AlClF adsorbed on Al/Rh-terminated RhAl(110) | optB88-vdW//rev-vdW-DF2 (remark: the same calculation in rev-vdW-DF2 missed its lab check) | formation energy w.r.t. Al(s) + HCl(g) + HF(g) + H2(g): -4.39 eV
gaseous Ir(CO)(CNMe)⁻, anion of: carbonyl(methyl isocyanide)iridium | ωB97M-V//ωB97X-D3(BJ) | ground-state 2S + 1 value: 1
the reaction SiHBr2* → SiHBr* + Br* on Si-terminated NbSi2(10-12) | optB88-vdW//rev-vdW-DF2 (remark: the same calculation in rev-vdW-DF2 missed its lab check; no saddle, as the path falls straight to the products) | E_max(proposed path) − E(adsorbed reactant): 0.01 eV
α-cristobalite SiO2(101) with 4.9 Q3 silanols (single Si-OH) per nm², reaction O-SiH2(NHtBu)* + NH3 → O-SiH2(NH2)* + tBuNH2 (co-reactant's ligand exchange; following O-H* + SiH2(NHtBu)2 → O-SiH2(NHtBu)* + tBuNH2; the grafted Si is bonded to one O of the surface), slab model with a 1.63 nm² lateral cell | rev-vdW-DF2//r2SCAN+rVV10 (remark: not checked against measurements; the by-product is still bonded) | energy change from separated reactants to products still adsorbed on the surface: 0.05 eV | desorption energy of the gas-phase product: 0.38 eV